Calculations on Sc on Hf's site near the interface of monoclinic HfO2(001) on amorphous SiO2 (1.1 Å into the monoclinic HfO2 from interface 2, at a site bonded to 7 O) with r2SCAN (remark: one site in one model; involves a charge at which the stack's own anions bond to each other; the same calculation in HSE06 missed its lab check) yield a transition level above valence band of monoclinic HfO2 (+1/-1) of 0.46 eV.